monolayer BiOI stacked on monolayer GeI2 by HSE06 with a spin-orbit shift → computed energy gap of the bottom layer 2.665 eV, computed energy gap of the top layer 1.938 eV
monolayer BiI3 stacked on monolayer PbI2 by HSE06 with a spin-orbit shift → computed energy gap of the bottom layer 2.450 eV, computed energy gap of the top layer 2.035 eV
monolayer PtO2 stacked on monolayer GeBi2Te4 by HSE06 with a spin-orbit shift → computed energy gap of the bottom layer 0.532 eV, computed energy gap of the top layer 3.463 eV
monolayer PbI2 stacked on monolayer BiITe by HSE06 with a spin-orbit shift → computed energy gap of the bottom layer 0.974 eV, computed energy gap of the top layer 2.450 eV